[a learned potential, harmonic, on a structure that the potential relaxed and DFT didn't] zinc phosphorus triselenide (R3̄, rhombohedral): minimum optical mode frequency at Γ from a machine-learning force field (MLFF, imaginary modes negative) = 45 cm^-1, highest Γ-point phonon frequency without LO-TO splitting (machine-learning potential) = 505 cm^-1, lowest vibrational wavenumber among modes that double the unit cell (machine-learned force field, negative when imaginary) = 24 cm^-1, MLIP minimum phonon frequency ω_min (negative if imaginary, otherwise 0) = 0 cm^-1, phonon ω_max (MLIP) = 507 cm^-1, average vibrational frequency calculated with a machine-learned force field = 185 cm^-1